{"compound": "Bi2Te3-type In2Te3", "system": "(0001) plane strained biaxially by -1.2%", "method": "PBE+D3(BJ)", "a-axis lattice constant [Å]": 4.234, "c [Å]": 28.62, "density [g/cm3]": 6.865, "avg. NN distance r_NN [Å]": 2.938, "shortest bond length from Te to its first coordination sphere [Å]": 2.894, "d_max from Te to its first coordination shell [Å]": 3.116, "expt.": "In2Te3 (tetradymite type, R-3m): a = 4.27, c = 29.65 Å (high-pressure phase); unstrained In2Te3 (sphalerite, F-43m): density 5.8 g/cm³ (high-temperature form)"}
{"compound": "InLi3Se2", "space_group": "Cmme, no. 67", "method": "PBEsol", "a-axis lattice constant [Å]": 7.372, "b-axis length [Å]": 9.569, "c [Å]": 10.00, "density [g/cm3]": 2.763, "avg. NN distance r_NN [Å]": 2.490, "shortest bond length from Li to its first coordination sphere [Å]": 2.413}
{"compound": "ordered Cd0.875Hg0.125S", "space_group": "Cm, no. 8", "system": "(010) plane strained biaxially by -2%", "method": "PBEsol", "a-axis lattice constant [Å]": 13.19, "b-axis length [Å]": 8.465, "c [Å]": 7.017, "density [g/cm3]": 5.272, "avg. NN distance r_NN [Å]": 2.511, "shortest bond length from Hg to its first coordination sphere [Å]": 2.531}
{"compound": "MgAl", "space_group": "R-3m, no. 166", "method": "PBEsol", "a-axis lattice constant [Å]": 3.040, "c [Å]": 14.36, "density [g/cm3]": 2.224, "avg. NN distance r_NN [Å]": 2.968}